Simulation summary

HSE06 with spin–orbit coupling predicts that In0.125Al0.875P/GaP on Al0.9375Ga0.0625P(001) has a CBO (second layer − the first layer) of 0.467 eV, a VBO (first layer − the second layer) of -0.454 eV, a calculated band gap of the first layer of 2.139 eV and a calculated band gap of the second layer of 2.152 eV.

a dielectric-dependent hybrid with spin–orbit coupling gives lanthanum scandate/Sr₀.₅Pb₀.₅SnO₃ (substrate: Sr₀.₅Pb₀.₅SnO₃(001)) (remark: this method failed a lab check: barrier for electrons) a CBO (second layer − the first layer) of -2.440 eV.

HSE06 with spin–orbit coupling gives In₀.₆₈₇₅Al₀.₃₁₂₅As₀.₈₇₅Sb₀.₁₂₅/In₀.₁₈₇₅Ga₀.₈₁₂₅Sb (substrate: AlAs₀.₁₂₅Sb₀.₈₇₅(001)) a CBO (second layer − the first layer) of 0.439 eV, a VBO (first layer − the second layer) of -0.609 eV, a calculated band gap of the first layer of 0.600 eV and a calculated band gap of the second layer of 0.430 eV.

HSE06 with spin–orbit coupling gives Ge/Hg0.1875Zn0.5625Mg0.25S on Ge(110) (remark: this method failed a lab check: barrier for electrons) a CBO (second layer − the first layer) of -0.278 eV.

HSE06 with spin–orbit coupling predicts that AlAs₀.₃₇₅Sb₀.₆₂₅/InAs₀.₅P₀.₅ (substrate: GaSb(001)) has a CBO (second layer − the first layer) of -0.903 eV, a VBO (first layer − the second layer) of 0.187 eV, a calculated band gap of the first layer of 1.326 eV and a calculated band gap of the second layer of 0.610 eV.

HSE06 with spin–orbit coupling predicts that InAs₀.₄₃₇₅P₀.₅₆₂₅/In₀.₆₈₇₅Al₀.₃₁₂₅As₀.₁₈₇₅P₀.₈₁₂₅ (substrate: InP(001)) has a CBO (second layer − the first layer) of 0.530 eV, a VBO (first layer − the second layer) of 0.271 eV, a calculated band gap of the first layer of 0.896 eV and a calculated band gap of the second layer of 1.697 eV.

HSE06 with spin–orbit coupling predicts that GaP₀.₀₆₂₅Sb₀.₉₃₇₅/In₀.₇₅Al₀.₂₅P₀.₃₁₂₅Sb₀.₆₈₇₅ (substrate: GaSb(001)) has a CBO (second layer − the first layer) of -0.033 eV, a VBO (first layer − the second layer) of 0.189 eV, a calculated band gap of the first layer of 0.529 eV and a calculated band gap of the second layer of 0.686 eV.

a dielectric-dependent hybrid with spin–orbit coupling gives LaGa₀.₇₅Sc₀.₂₅O₃/lanthanum scandate (substrate: SrSnO₃(001)) (remark: this method failed a lab check: barrier for electrons) a CBO (second layer − the first layer) of -0.016 eV.